With r²SCAN, we obtain for TiFeRh₂ (Fm3̄m, no. 225) a density of 9.22 g/cm³, an energy above competing phases of 85 meV/atom, a cohesive energy of 5.59 eV/atom and a states at Fermi level of 1.05 per eV per atom.